First-principles data

Q: What does Boltzmann equation in the hybrid HSE06 give for Sr3Ir2O8 (P-6) (temperature: 300)?
A: The mean relative phonon linewidth at 300 K (HSE06) is 1.4 % and the wave-like tunneling fraction of κL at 300 K from the Boltzmann transport equation with HSE06 is 7.51 %.

Task: estimate the strained cells' stresses (r2SCAN+rVV10) result for SnGeTe2 (R3m) (temperature: 600, bands: hse06, carriers: holes, doping: 19).
Answer: longitudinal elastic stiffness given to AMSET 64 GPa